Ge₃Si₂C (space group I4̄m2, no. 119) was studied in PET-MAD-S 1.6 (machine-learned potential), where its E_form equals 0.4 eV atom⁻¹.
Within r²SCAN+D3(BJ), CaSbS2Br (space group C2/m) is found to have a conduction-band effective mass of 0.41 m0.
Within DFT-PBEsol, Ca₂CuO₂Br (space group R3̄m, no. 166) is found to have a min. optical phonon freq. at Γ (imag. as negative) of 77.55 1/cm, a ⟨ε_∞⟩ of 4.176, a mean κ_lat (T = 300 K) of 5.152 W/m·K, a basal-plane (⊥ c) lattice thermal conductivity at T = 300 K of 5.627 W/m·K, a κ_L,c(300 K) of 4.202 W/m·K and an average lattice thermal conductivity of the isotopically pure crystal at 300 K of 5.230 W/m·K.
Sc2ZrGaC (space group P4/mmm) was studied in DFT-PBEsol (remark: without LO-TO splitting), where its highest-frequency Γ mode without LO–TO splitting equals 593 1/cm.